compound & case & method & result \\
\hline
otherwise H-covered Si(110) & reaction SiHCl3(g) → SiHCl2* + Cl* (dissociative adsorption) at two bonded surface atoms (bare Ge and bare Ge), 1.25 nm² cell & r2SCAN+rVV10 & Si-Ge distance at the transition state (a bond that the reaction forms) 2.79 Å; Cl-Ge distance at the transition state (a bond that the reaction forms) 2.49 Å; Si-Cl distance at the transition state (a bond that the reaction breaks) 2.23 Å; lower bound on the transition state's imaginary frequency 71 cm-1 \\
H-terminated Ge(001)-(2×1) & reaction SiH2Cl2(g) + H* → SiH2Cl* + HCl(g) (exchange with a surface group; the two bonds swap partners) at a surface Ge atom, lateral cell area of 2.56 nm² & r2SCAN+rVV10 & Si-Ge distance at the transition state (a bond that the reaction forms) 2.74 Å; Cl-H distance at the transition state (a bond that the reaction forms) 1.86 Å; Si-Cl distance at the transition state (a bond that the reaction breaks) 2.75 Å; Ge-H distance at the transition state (a bond that the reaction breaks) 1.80 Å; lower bound on the transition state's imaginary frequency 536 cm-1 \\